MgO(111) pre-fluorinated to 13.1 bridging F/nm², with 3.3 O/nm² subsequently replaced at 2 F per O, 0.92 nm² cell by RPBE//r²SCAN+rVV10 (remark: a rebuilt layer, which a real surface needn't reach) => vacuum level offset between the modified and unmodified surfaces (modified minus unmodified), referenced to the bulk-like region of the slab -0.15 eV
F adsorbed on clean InP(110), coverage 20.4 nm⁻², 1.47 nm² cell by rev-vdW-DF2//r²SCAN+rVV10 (remark: a rebuilt layer, which a real surface needn't reach; r2SCAN+rVV10 missed its lab check on level shifts) => vacuum level offset between the modified and unmodified surfaces (modified minus unmodified), referenced to the bulk-like region of the slab 0.42 eV